## hexagonal AuHoSi [P6_3mc]
r2SCAN results
remark: 4f moments left out
magnetic moment: 0.0 μB/atom